Computed values

- hydroxylated α-cristobalite SiO$_2$(101) (single silanols, 4.9 OH/nm²), Cl atom (bonded to Al; accepting an H bond from O) of intact adsorbed AlCl, coverage 0.61 per nm²: HSE06 ΔSCF on r2SCAN+rVV10 geometries (remark: not checked against measurements; at best metastable, as a reacted form is lower) core-level Cl 2p3/2 binding-energy shift (relative to Cl bonded to Al in gaseous aluminium monochloride) -1.30 eV
- S impurity at the (11$\bar{2}$1) symmetric tilt boundary with [1$\bar{1}$00] tilt axis in hexagonal close-packed Ru, one solute atom per 0.84 nm²: GGA-PBEsol (remark: only its sign in r2SCAN was checked against measurements) free-surface minus interface segregation energy per solute atom (Rice-Wang, negative = embrittling), with the solute at its as-cleaved surface site -2.44 eV